Computed values

baddeleyite-type hafnium oxide, Hf-site W, charge +1, spin 1/2, about C1 symmetry, nucleus: Hf with 7 O at 2.04 to 2.23 Å, 3.42 Å from the atom with the most spin by HSE (remark: hardly checked against measurements for such a metal; the isotropic part lacks core polarization) → isotropic ¹⁷⁷Hf hyperfine coupling a 26.4 MHz, axial ¹⁷⁷Hf hyperfine coupling b (A∥ = a + 2b) 1.02 MHz